1. ordered InSe0.5S0.5 (space group P-3m1, #164), two-dimensional (2D) nanosheet, 3-layer stack: PBE+D3(BJ) mean distance to the closest neighbouring atom 2.593 Å, thickness t measured between outermost atomic centres 21.72 Å, mean spacing of neighbouring layers 8.223 Å